Simulation summary

Crystal, Method, Remark, D(E) averaged from about 0.4 eV below to about 0.4 eV above E_F [states/eV per atom]
fcc Pd, LAK, doubtful, 1.480